Simulation summary

With r²SCAN + SOC, we obtain for triclinic C₁₁H₈BrN₃O [No. 2] a VB spin splitting of 0.00 meV, a valence-band linear Rashba/Dresselhaus spin-splitting coefficient of 0.00 eV Å, a conduction-band spin splitting of 0.00 meV and a SOC-induced spin-splitting parameter α (conduction band) of 0.00 eV Å.
With r²SCAN + SOC, we obtain for monoclinic YAg(SO₄)₂ [No. 11] a VB spin splitting of 0.00 meV, a valence-band linear Rashba/Dresselhaus spin-splitting coefficient of 0.00 eV Å, a conduction-band spin splitting of 0.00 meV and a SOC-induced spin-splitting parameter α (conduction band) of 0.00 eV Å.
Calculations on monoclinic Ba₂In(OH)₇ [No. 15] with r²SCAN + SOC yield a VB spin splitting of 0.00 meV, a valence-band linear Rashba/Dresselhaus spin-splitting coefficient of 0.00 eV Å, a conduction-band spin splitting of 0.00 meV and a SOC-induced spin-splitting parameter α (conduction band) of 0.00 eV Å.
With r²SCAN + SOC, we obtain for vacancy-ordered double perovskite Cs₂PtI₆ a VB spin splitting of 0.00 meV, a valence-band linear Rashba/Dresselhaus spin-splitting coefficient of 0.00 eV Å, a conduction-band spin splitting of 0.00 meV and a SOC-induced spin-splitting parameter α (conduction band) of 0.00 eV Å.
Calculations on xonotlite (Ca₆Si₆O₁₇(OH)₂) [No. 2] with r²SCAN + SOC yield a VB spin splitting of 0.00 meV, a valence-band linear Rashba/Dresselhaus spin-splitting coefficient of 0.00 eV Å, a conduction-band spin splitting of 0.00 meV and a SOC-induced spin-splitting parameter α (conduction band) of 0.00 eV Å.
Calculations on Ca2AlTaO6 [I4/m] with r²SCAN + SOC yield a VB spin splitting of 0.00 meV, a valence-band linear Rashba/Dresselhaus spin-splitting coefficient of 0.00 eV Å, a split-off gap in the conduction band of 0.35 eV, a conduction-band spin splitting of 0.00 meV and a SOC-induced spin-splitting parameter α (conduction band) of 0.00 eV Å.
With r²SCAN + SOC, we obtain for MgZnO2 [Pna21] a VB spin splitting of 0.00 meV and a conduction-band spin splitting of 0.00 meV.
Calculations on tetragonal Li₂PbZrF₈ [No. 82] with r²SCAN + SOC yield a VB spin splitting of 1 meV and a conduction-band spin splitting of 130 meV.
Calculations on triclinic Tl₂Al₂O(PO₄)₂ [No. 2] with r²SCAN + SOC yield a VB spin splitting of 0.00 meV, a valence-band linear Rashba/Dresselhaus spin-splitting coefficient of 0.00 eV Å, a conduction-band spin splitting of 0.00 meV and a SOC-induced spin-splitting parameter α (conduction band) of 0.00 eV Å.
With r²SCAN + SOC, we obtain for rhombohedral BaLaON [No. 160] a VB spin splitting of 6 meV, a valence-band linear Rashba/Dresselhaus spin-splitting coefficient of 0.10 eV Å and a conduction-band spin splitting of 0.00 meV.
Calculations on tetragonal Ba₂TiO₄ [No. 139] with r²SCAN + SOC yield a VB spin splitting of 0.00 meV, a valence-band linear Rashba/Dresselhaus spin-splitting coefficient of 0.00 eV Å, a conduction-band spin splitting of 0.00 meV and a SOC-induced spin-splitting parameter α (conduction band) of 0.00 eV Å.
With r²SCAN + SOC, we obtain for tetragonal CuScOS [No. 129] a VB spin splitting of 0.00 meV, a valence-band linear Rashba/Dresselhaus spin-splitting coefficient of 0.00 eV Å, a conduction-band spin splitting of 0.00 meV and a SOC-induced spin-splitting parameter α (conduction band) of 0.00 eV Å.
With r²SCAN + SOC, we obtain for orthorhombic BiInSe [No. 62] a VB spin splitting of 0.00 meV, a valence-band linear Rashba/Dresselhaus spin-splitting coefficient of 0.00 eV Å, a conduction-band spin splitting of 0.00 meV and a SOC-induced spin-splitting parameter α (conduction band) of 0.00 eV Å.
With r²SCAN + SOC, we obtain for BaAc2H8 [Immm] a VB spin splitting of 0.00 meV, a valence-band linear Rashba/Dresselhaus spin-splitting coefficient of 0.00 eV Å, a conduction-band spin splitting of 0.00 meV and a SOC-induced spin-splitting parameter α (conduction band) of 0.00 eV Å.
With r²SCAN + SOC, we obtain for monoclinic C₉H₅AsS₂ [No. 14] a VB spin splitting of 0.00 meV, a valence-band linear Rashba/Dresselhaus spin-splitting coefficient of 0.00 eV Å, a conduction-band spin splitting of 0.00 meV and a SOC-induced spin-splitting parameter α (conduction band) of 0.00 eV Å.
With r²SCAN + SOC, we obtain for Fr2PdTe2 [Immm] a VB spin splitting of 0.00 meV, a valence-band linear Rashba/Dresselhaus spin-splitting coefficient of 0.00 eV Å, a conduction-band spin splitting of 0.00 meV and a SOC-induced spin-splitting parameter α (conduction band) of 0.00 eV Å.
With r²SCAN + SOC, we obtain for tetragonal Rb₃Mg₂Br₂Cl₅ [No. 139] a VB spin splitting of 0.00 meV, a valence-band linear Rashba/Dresselhaus spin-splitting coefficient of 0.00 eV Å, a conduction-band spin splitting of 0.00 meV and a SOC-induced spin-splitting parameter α (conduction band) of 0.00 eV Å.
With r²SCAN + SOC, we obtain for rhombohedral BaNiF₆ [No. 166] a VB spin splitting of 0.00 meV, a valence-band linear Rashba/Dresselhaus spin-splitting coefficient of 0.00 eV Å, a conduction-band spin splitting of 0.00 meV and a SOC-induced spin-splitting parameter α (conduction band) of 0.00 eV Å.
With r²SCAN + SOC, we obtain for Rb2KNaI4 [P2/m] a VB spin splitting of 0.00 meV, a valence-band linear Rashba/Dresselhaus spin-splitting coefficient of 0.00 eV Å, a conduction-band spin splitting of 0.00 meV and a SOC-induced spin-splitting parameter α (conduction band) of 0.00 eV Å.
With r²SCAN + SOC, we obtain for triclinic H₉Si₃N [No. 2] a VB spin splitting of 0.00 meV, a valence-band linear Rashba/Dresselhaus spin-splitting coefficient of 0.00 eV Å, a conduction-band spin splitting of 0.00 meV and a SOC-induced spin-splitting parameter α (conduction band) of 0.00 eV Å.
With r²SCAN + SOC, we obtain for rhombohedral TlAc(PO₄)₂ [No. 148] a VB spin splitting of 0.00 meV, a valence-band linear Rashba/Dresselhaus spin-splitting coefficient of 0.00 eV Å, a conduction-band spin splitting of 0.00 meV and a SOC-induced spin-splitting parameter α (conduction band) of 0.00 eV Å.
Calculations on tetragonal RbKCdCl₄ [No. 107] with r²SCAN + SOC yield a VB spin splitting of 0.00 meV and a conduction-band spin splitting of 0.00 meV.
Calculations on C4H9Br2NO2 [P212121] with r²SCAN + SOC yield a VB spin splitting of 2 meV and a conduction-band spin splitting of 1 meV.
With r²SCAN + SOC, we obtain for monoclinic C₁₄H₁₅N₃OS [No. 4] a VB spin splitting of 0.00 meV and a conduction-band spin splitting of 0.00 meV.
With r²SCAN + SOC, we obtain for Ga7AlO12 [P-1] a VB spin splitting of 0.00 meV, a valence-band linear Rashba/Dresselhaus spin-splitting coefficient of 0.00 eV Å, a conduction-band spin splitting of 0.00 meV and a SOC-induced spin-splitting parameter α (conduction band) of 0.00 eV Å.
With r²SCAN + SOC, we obtain for C24H16Cu2FeI4N8 [P-1] a VB spin splitting of 0.00 meV, a valence-band linear Rashba/Dresselhaus spin-splitting coefficient of 0.00 eV Å, a conduction-band spin splitting of 0.00 meV and a SOC-induced spin-splitting parameter α (conduction band) of 0.00 eV Å.
Calculations on triclinic C₂₄H₃₂CdN₄O₁₄S₂ [No. 2] with r²SCAN + SOC yield a VB spin splitting of 0.00 meV, a valence-band linear Rashba/Dresselhaus spin-splitting coefficient of 0.00 eV Å, a conduction-band spin splitting of 0.00 meV and a SOC-induced spin-splitting parameter α (conduction band) of 0.00 eV Å.
With r²SCAN + SOC, we obtain for TlIBr4 [C2/c] a VB spin splitting of 0.00 meV, a valence-band linear Rashba/Dresselhaus spin-splitting coefficient of 0.00 eV Å, a conduction-band spin splitting of 0.00 meV and a SOC-induced spin-splitting parameter α (conduction band) of 0.00 eV Å.
Calculations on tetragonal MgHgS₂ [No. 122] with r²SCAN + SOC yield a VB spin splitting of 3 meV, a valence-band linear Rashba/Dresselhaus spin-splitting coefficient of 0.09 eV Å and a conduction-band spin splitting of 0.00 meV.
With r²SCAN + SOC, we obtain for monoclinic BaPt₂S₄ [No. 11] a VB spin splitting of 0.00 meV, a valence-band linear Rashba/Dresselhaus spin-splitting coefficient of 0.00 eV Å, a conduction-band spin splitting of 0.00 meV and a SOC-induced spin-splitting parameter α (conduction band) of 0.00 eV Å.
With r²SCAN + SOC, we obtain for triclinic SrLa₂P₂N₆ [No. 2] a VB spin splitting of 0.00 meV, a valence-band linear Rashba/Dresselhaus spin-splitting coefficient of 0.00 eV Å, a conduction-band spin splitting of 0.00 meV and a SOC-induced spin-splitting parameter α (conduction band) of 0.00 eV Å.
With r²SCAN + SOC, we obtain for rhombohedral Cd₃SnCl₈ [No. 166] a VB spin splitting of 0.00 meV, a valence-band linear Rashba/Dresselhaus spin-splitting coefficient of 0.00 eV Å, a conduction-band spin splitting of 0.00 meV and a SOC-induced spin-splitting parameter α (conduction band) of 0.00 eV Å.